Calculated properties

With PW91, we obtain for Ru3Pd (No. 221) (remark: doubtful: it includes the strain energy of another functional's geometry) a mixing energy relative to Pd and Ru in the Fm-3m structure of 148.2 meV per atom.